First-principles data

The 21 Ga atoms in amorphous indium gallium zinc oxide with an atomic ratio of In:Ga:Zn = 1:3:6 (defect-free, quenched sample 2) was studied in LAK on r2SCAN geometries (remark: such values missed their lab check; a learned potential made the glass), where its absolute gallium-71 quadrupolar coupling C_Q averaged over all gallium atoms equals 18.1 MHz, its mean absolute ⁷¹Ga C_Q of the 16 GaO4 sites equals 17.8 MHz and its mean absolute ⁷¹Ga C_Q of the 5 GaO5 sites equals 19.2 MHz. Within LAK on r2SCAN geometries, the 24 Ga atoms in amorphous InGaZnO4 of low density (5.24 g/cm³) (defect-free, quenched sample 2) (remark: such values missed their lab check; a learned potential made the glass) is found to have an absolute gallium-71 quadrupolar coupling C_Q averaged over all gallium atoms of 16.6 MHz, a mean absolute ⁷¹Ga C_Q of the 20 GaO4 sites of 16.8 MHz and a mean absolute ⁷¹Ga C_Q of the 4 GaO5 sites of 15.4 MHz. Within r2SCAN with semicore states, the 18 Ga atoms in amorphous indium gallium zinc oxide with an atomic ratio of In:Ga:Zn = 2:1:1 (defect-free, quenched sample 7) (remark: such values missed their lab check; a learned potential made the glass) is found to have an absolute gallium-71 quadrupolar coupling C_Q averaged over all gallium atoms of 18.7 MHz, a mean absolute ⁷¹Ga C_Q of the 15 GaO4 sites of 19.2 MHz and a mean absolute ⁷¹Ga C_Q of the 3 GaO5 sites of 16.0 MHz. Within r2SCAN with semicore states, the 12 Ga atoms in amorphous gallium zinc oxide with an atomic Ga:Zn ratio of 1:5 (defect-free, quenched sample 2) (remark: such values missed their lab check; a learned potential made the glass) is found to have an absolute gallium-71 quadrupolar coupling C_Q averaged over all gallium atoms of 19.6 MHz.